Computed values

1. Cu1 Fe1 Ga1 O4 (space group Imma, no. 74): r²SCAN+U (remark: without scattering by spins) κ_L along a at 300 K (BTE, r2SCAN+U) 5.94 W/(m K), κ_lat,b (300 K, BTE, r²SCAN+U) 7.41 W/(m K), c-axis lattice thermal conductivity at 300 K from the Boltzmann transport equation with r2SCAN+U 5.46 W/(m K), lattice thermal conductivity along the most conductive direction at 300 K (BTE, r2SCAN+U) 7.41 W/(m K), r2SCAN+U BTE mean phonon thermal conductivity at 300 K neglecting phonon-isotope scattering 6.29 W/(m K)
2. Cl4 Cs2 Mn1 (space group I4/mmm, no. 139): r²SCAN+U+rVV10 density 3.51 g/cm^3, energy above the lowest-energy combination of other phases -3 meV atom⁻¹
3. Ir1 Sb1 Te1 (space group P2_13, no. 198): r²SCAN+D4 density 11.06 g/cm^3, energy above the lowest-energy combination of other phases -99 meV atom⁻¹ [experimental value: density = 11.2 g/cm³ (pyrite type, 298 K, ordered, X-ray density)]
4. Mg2MnWO6 (space group R3): r²SCAN+U with independent particles and r²SCAN+U's gap, where absorption reaches 1 per μm (remark: by direct transitions alone, 0.07 eV above the indirect gap) threshold energy hν for an absorption coefficient of 1 per micron 2.50 eV